At the r²SCAN level, La3PdO (space group Pnma, #62) shows an unscreened plasma energy of the conduction electrons of 2.13 eV, a lowest bare plasma energy over all polarisations of 1.97 eV, a lowest plasmon frequency of 11.56 eV, a negative of the ratio of the real to the imaginary part of the permittivity at 633 nm of 0.54, an opaque-surface solar absorptance α_sol of 42 % and a luminous transmittance of a 10 nm thick film of 39 %.
According to r²SCAN, ZrTa4Mn5 (space group P4/mmm, #123) has an unscreened plasma energy of the conduction electrons of 4.25 eV, a lowest bare plasma energy over all polarisations of 3.54 eV, a lowest plasmon frequency of 21.05 eV, an opaque-surface solar absorptance α_sol of 44 %, a luminous transmittance of a 10 nm thick film of 11 % and a width of the energy range where the principal components of Re ε differ in sign of 0.00 eV.
According to r²SCAN, Sr2MgAu2Zn (space group Ibam, #72) has an unscreened plasma energy of the conduction electrons of 4.35 eV, a lowest bare plasma energy over all polarisations of 2.89 eV, a lowest plasmon frequency of 4.04 eV, a width of the transparency window above the plasmon of 0.00 eV, a negative of the ratio of the real to the imaginary part of the permittivity at 633 nm of 0.47 and an opaque-surface solar absorptance α_sol of 34 %.
According to r²SCAN, Pd7AgSe2 (space group I4/mmm, #139) has an unscreened plasma energy of the conduction electrons of 3.84 eV, a lowest bare plasma energy over all polarisations of 3.43 eV, a negative of the ratio of the real to the imaginary part of the permittivity at 633 nm of 0.17, an opaque-surface solar absorptance α_sol of 38 %, a luminous transmittance of a 10 nm thick film of 25 % and a width of the energy range where the principal components of Re ε differ in sign of 0.00 eV.
According to r2SCAN+U, SrCu3Rh4O12 (space group Im-3, #204) has an unscreened plasma energy of the conduction electrons of 1.80 eV, an opaque-surface solar absorptance α_sol of 67 %, a luminous transmittance of a 10 nm thick film of 41 % and an average interband ε₂ between 800 and 2500 nm of 7.7.
According to r²SCAN, NbRu3Ga2 (space group P4/mmm, #123) has an unscreened plasma energy of the conduction electrons of 4.57 eV, a lowest bare plasma energy over all polarisations of 4.04 eV, a lowest plasmon frequency of 21.47 eV, an opaque-surface solar absorptance α_sol of 47 %, a luminous transmittance of a 10 nm thick film of 16 % and a width of the energy range where the principal components of Re ε differ in sign of 0.00 eV.
At the r²SCAN level, Ac4Mg3Cd (space group P4/mmm, #123) shows an unscreened plasma energy of the conduction electrons of 3.29 eV, a lowest bare plasma energy over all polarisations of 3.13 eV, a lowest plasmon frequency of 9.96 eV, a negative of the ratio of the real to the imaginary part of the permittivity at 633 nm of 0.33, an opaque-surface solar absorptance α_sol of 38 % and a luminous transmittance of a 10 nm thick film of 21 %.
According to r²SCAN, Hf4GaSiC2 (space group P-6m2, #187) has an unscreened plasma energy of the conduction electrons of 4.14 eV, a lowest bare plasma energy over all polarisations of 3.43 eV, a lowest plasmon frequency of 19.49 eV, a negative of the ratio of the real to the imaginary part of the permittivity at 633 nm of 0.11, an opaque-surface solar absorptance α_sol of 46 % and a luminous transmittance of a 10 nm thick film of 30 %.
At the r²SCAN level, BaNbS3 (space group P63/mmc, #194) shows an unscreened plasma energy of the conduction electrons of 2.17 eV, a lowest bare plasma energy over all polarisations of 1.20 eV, a lowest plasmon frequency of 1.27 eV, a width of the transparency window above the plasmon of 0.58 eV, an opaque-surface solar absorptance α_sol of 69 % and a luminous transmittance of a 10 nm thick film of 45 %.
At the r²SCAN level, Y2GaSnGe (space group Pmmn) shows an unscreened plasma energy of the conduction electrons of 4.14 eV, a lowest bare plasma energy over all polarisations of 2.39 eV, a lowest plasmon frequency of 14.15 eV, a negative of the ratio of the real to the imaginary part of the permittivity at 633 nm of 0.02, an opaque-surface solar absorptance α_sol of 44 % and a luminous transmittance of a 10 nm thick film of 26 %.
At the r²SCAN level, PdPtSi (space group P-62m, #189) shows an unscreened plasma energy of the conduction electrons of 3.86 eV, a lowest bare plasma energy over all polarisations of 3.65 eV, a lowest plasmon frequency of 16.76 eV, a negative of the ratio of the real to the imaginary part of the permittivity at 633 nm of 0.24, an opaque-surface solar absorptance α_sol of 45 % and a luminous transmittance of a 10 nm thick film of 26 %.
At the r²SCAN level, Pd2PtBi (space group P4/mmm, #123) shows an unscreened plasma energy of the conduction electrons of 4.64 eV, a lowest bare plasma energy over all polarisations of 4.17 eV, a lowest plasmon frequency of 18.26 eV, an opaque-surface solar absorptance α_sol of 41 %, a luminous transmittance of a 10 nm thick film of 11 % and a width of the energy range where the principal components of Re ε differ in sign of 0.00 eV.
According to r²SCAN, ScRuPdAl (space group Pmmm, #47) has an unscreened plasma energy of the conduction electrons of 2.96 eV, a lowest bare plasma energy over all polarisations of 2.77 eV, a lowest plasmon frequency of 15.56 eV, an opaque-surface solar absorptance α_sol of 45 %, a luminous transmittance of a 10 nm thick film of 24 % and a width of the energy range where the principal components of Re ε differ in sign of 0.00 eV.
According to r²SCAN, TaCuAu2 (space group P4mm, #99) has an unscreened plasma energy of the conduction electrons of 5.92 eV, a lowest bare plasma energy over all polarisations of 4.48 eV, a lowest plasmon frequency of 12.02 eV, a negative of the ratio of the real to the imaginary part of the permittivity at 633 nm of 0.49, an opaque-surface solar absorptance α_sol of 35 % and a luminous transmittance of a 10 nm thick film of 31 %.
At the r²SCAN level, Ca3Ag8In (space group R3m, #160) shows an unscreened plasma energy of the conduction electrons of 3.91 eV, a lowest bare plasma energy over all polarisations of 3.61 eV, a lowest plasmon frequency of 9.15 eV, a negative of the ratio of the real to the imaginary part of the permittivity at 633 nm of 1.3, an opaque-surface solar absorptance α_sol of 26 % and a luminous transmittance of a 10 nm thick film of 40 %.
According to r²SCAN, Au4In3 (space group I4/mmm, #139) has an unscreened plasma energy of the conduction electrons of 6.06 eV, a lowest bare plasma energy over all polarisations of 5.06 eV, a lowest plasmon frequency of 9.78 eV, a negative of the ratio of the real to the imaginary part of the permittivity at 633 nm of 0.86, an opaque-surface solar absorptance α_sol of 23 % and a luminous transmittance of a 10 nm thick film of 18 %.